Calculated properties

r²SCAN predicts that a hexagonal Re2C(10-11) slab (space group P6_3/mmc, no. 194) has a surface energy σ of 3.84 J/m2.
r²SCAN gives a hexagonal GaMg2(11-21) slab (space group P-62c, no. 190) a surface energy σ of 0.86 J/m2.
r²SCAN predicts that a Cu3Au-type InPt3(111) slab has a surface energy σ of 1.42 J/m2.
r²SCAN predicts that the (11-22) surface of Zr5CdPb3 (space group P63/mcm) has a surface energy σ of 1.33 J/m2.
r²SCAN predicts that a tetragonal GaMnGe(100) slab (space group P4/nmm, no. 129) has a surface energy σ of 1.04 J/m2.
r²SCAN predicts that a tetragonal PtFe4(101) slab (space group I4/m, no. 87) has a surface energy σ of 2.31 J/m2.
PBEsol gives the (114) surface of MnFe2B4 (space group Immm) a surface energy σ of 2.64 J/m2.
r²SCAN predicts that the (010) surface of Zr3S4 (space group Cmmm) has a surface energy σ of 0.61 J/m2.
r²SCAN gives an orthorhombic Y2Se3(102) slab (space group Fddd, no. 70) a surface energy σ of 0.60 J/m2.
r²SCAN gives a monoclinic TaTi5C6(10-1) slab (space group C2/m, no. 12) a surface energy σ of 1.72 J/m2.
r²SCAN+rVV10 gives the (110) surface of (HI)(I2) (space group P21/c) a surface energy σ of 0.15 J/m2.
r²SCAN gives a tetragonal Fe2W(101) slab (space group I4/mmm, no. 139) a surface energy σ of 3.17 J/m2.